Compound & Symmetry & Theory & Result \\
\hline
ordered Mg$_{0.25}$Hg$_{0.75}$S$_{0.75}$Se$_{0.25}$ & R3m, no. 160 & PET-OMAD-S (machine-learned potential) & shear modulus (VRH average) 14.95 GPa; Hill Young's modulus E$_H$ 41.12 GPa; C$_{11}$ 79.87 GPa; C$_{12}$ 44.99 GPa; C$_{13}$ 39.18 GPa; C$_{33}$ 86.22 GPa \\
FePt2Zn & P4/mmm & PBEsol & electronic DOS in a window of about ±0.2 eV centered on the Fermi energy 0.466 states/eV per atom; average Fermi velocity 5.798 10⁵ m/s; spin polarisation of the electronic states near the Fermi level -36.71 %; shear modulus (VRH average) 90.41 GPa; Hill Young's modulus E$_H$ 238.1 GPa; C$_{11}$ 375.1 GPa \\
Br$_6$RbScZn & P312, no. 149 & TM & calculated band-gap energy 3.13 eV \\
Ge$_3$SiTiW & C2, no. 5 & r²SCAN & unit cell dimension a 4.833 Å; lattice constant b 8.660 Å; unit-cell parameter c 4.944 Å; mass density 8.784 g/cm^3; mean distance to the closest neighbouring atom 2.553 Å; mean W–neighbor distance (14 nearest neighbors) 2.902 Å \\